Calculated properties

At the ωB97M-V//ωB97X-D3(BJ) level, the gas-phase dissociative ionization e⁻ + Ge(OH)(iPr-amd) → Ge(OH)⁺ + iPr-amd + 2 e⁻ (iPr-amd: N,N'-diisopropylacetamidinato) (remark: not checked against measurements) shows a thermochemical threshold Eth(0 K) of 10.48 eV.